Computed values

Pb2SeTe in R-3m, -1% biaxial strain in the (0001) plane | r²SCAN | mean atomic volume: 32 Å^3/atom
TiIrO4 in No. 65 | TPSS | electronic DOS in a window of about ±0.2 eV centered on the Fermi energy: 0.366 states/eV per atom
TiSSe in No. 156, on the lattice of MoSSe | r2SCAN+rVV10 | electronic DOS in a window of about ±0.4 eV centered on the Fermi energy: 0.371 states/eV per atom
Mg2CdCaSe4 in Cm, +3% biaxial strain in the (001) plane | PBEsol | CBM effective mass: 0.18 mₑ